DFT results

| Formula | Symmetry | Theory | Calculated VBM–CBM gap [eV] | measured |
|---|---|---|---|---|
| CdMnSe2 | P3m1 | DFT-HSE06 | 2.31 | - |
| Au1 Fe1 P1 Sr1 | P4/nmm | DFT-HSE06 | 0.00 | - |
| Ge1 Mg1 Zn1 | Pnma | DFT-HSE06 | 0.00 | - |
| As2 Mo1 | C2/m | DFT-HSE06 | 0.00 | band gap = 0 eV (a metal, no gap) |
| Rb2AgEuF6 | P-1 | DFT-HSE06 | 2.71 | - |
| Ag4 Mg5 | P6$_3$/mcm | DFT-r2SCAN | 0.00 | - |
| P3 Sb1 Sr6 | P2$_1$/m | DFT-HSE06 | 1.30 | - |
| Mn1 S6 Sr5 | C2/m | DFT-HSE06 | 3.34 | - |